DFT results

* LiYAuGa [F-43m]: DFT-r2SCAN hole conductivity effective mass (directional harmonic mean) 0.258 m0
* Li2B [R-3m]: r2SCAN+D3(BJ) V/N 14.0 Å³ per atom
* MgNi2Cu3 [P6/mmm]: DFT-PBEsol V/N 12.9 Å³ per atom
* Co2Ga2Ge [P-3m1]: DFT-PBEsol V/N 13.2 Å³ per atom
* ScHfN [P3m1]: DFT-HSE06 computed band-gap energy 0.00 eV
* La3CdAl3Ge2 [P-62m]: DFT-PBEsol enthalpy of formation -0.57 eV atom⁻¹
* NaPdO6Br [P312]: SevenNet-0+D3(BJ) (machine-learned potential) lowest zone-center optical phonon frequency (negative if imaginary) 134.8 cm-1
* SrSnZnSb2 [Cmc2_1]: HSE03 DOS within ~0.2 eV of E_F 0.102 states/eV per atom
* PtSeO4 [I-4]: DFT-PBEsol (remark: doubtful: two programs disagree under PBEsol) mean phonon thermal conductivity κ_ph at a temperature of 300 K 8.761 W/(m K), lattice thermal conductivity perpendicular to the c axis at room temperature 11.62 W/(m K), c-axis phonon thermal conductivity κ_ph at room temperature 3.052 W/(m K), average lattice thermal conductivity of the isotopically pure crystal at room temperature 8.799 W/(m K)
* Mg2Ni [C2/m]: DFT (LDA) DOS within ~0.4 eV of E_F 0.474 states/eV per atom
* BaCaSi4 [C2221]: MACE-MPA-0 (machine-learned potential) bulk modulus B 61 GPa
* HfTiZnCu [P4mm], on the lattice of HfTiAuCu: mBEEF DOS within ~0.2 eV of E_F 0.381 states/eV per atom, mean magnitude of the group velocity on the Fermi surface 4.680 10⁵ m/s
* K3LuV2O8 [P-3m1]: DFT-HSE06 computed minimum direct energy gap 5.233 eV
* TiMo2Cu [F-43m]: MACE-MPA-0 (machine-learned potential) lowest zone-center optical phonon frequency (negative if imaginary) 168.3 cm-1
* NaRhSSe [R3m]: DFT (LDA) average electron effective mass 0.30 m0
* Ti2NiAl3 [P3m1]: PET-OMat-S (machine-learned potential) lowest zone-center optical phonon frequency (negative if imaginary) 69.65 cm-1